DFT results

Al in Fm-3m, Ar trapped at a vacancy by PBEsol on rescaled r2SCAN geometries (remark: not checked against measurements; the small cell strains the interstitial, raising its energy) → log10 of the vacancy concentration per host atom required to trap 50% of the Ar at 100 °C -44.4, log10 of the vacancy concentration per host atom required to trap 50% of the Ar at 400 °C -24.2, log10 of the vacancy concentration per host atom required to trap 50% of the Ar at 800 °C -14.8
titanium carbide (TiC) in #225, argon trapped by the carbon vacancy by PBEsol on rescaled r2SCAN geometries (remark: not checked against measurements; the lowest interstitial has a host atom off its site, which may take a high barrier to reach) → log10 of the vacancy concentration per host atom required to trap 50% of the Ar at 100 °C -47.2, log10 of the vacancy concentration per host atom required to trap 50% of the Ar at 400 °C -25.6, log10 of the vacancy concentration per host atom required to trap 50% of the Ar at 800 °C -15.6
TiSi2 in Fddd, Ar trapped at a vacancy of Ti by PBEsol on rescaled r2SCAN geometries (remark: not checked against measurements; the small cell strains the interstitial, raising its energy) → log10 of the vacancy concentration per host atom required to trap 50% of the Ar at 100 °C -45.8, log10 of the vacancy concentration per host atom required to trap 50% of the Ar at 400 °C -25.8, log10 of the vacancy concentration per host atom required to trap 50% of the Ar at 800 °C -16.4
Mo3Al in #223, argon trapped by the molybdenum vacancy by RPBE on rescaled r2SCAN geometries (remark: not checked against measurements) → log10 of the vacancy concentration per host atom required to trap 50% of the Ar at 100 °C -86.4, log10 of the vacancy concentration per host atom required to trap 50% of the Ar at 400 °C -48.4, log10 of the vacancy concentration per host atom required to trap 50% of the Ar at 800 °C -30.8
ZrSi2 in Cmcm, Ar trapped at a vacancy of Zr by r2SCAN meta-GGA (remark: not checked against measurements) → log10 of the vacancy concentration per host atom required to trap 50% of the Ar at 100 °C -45.1, log10 of the vacancy concentration per host atom required to trap 50% of the Ar at 400 °C -24.9, log10 of the vacancy concentration per host atom required to trap 50% of the Ar at 800 °C -15.5